crystal  symmetry  theory  Debye temperature from elastic wave velocities [K]
K2NaI3  No. 71  PBEsol  138.4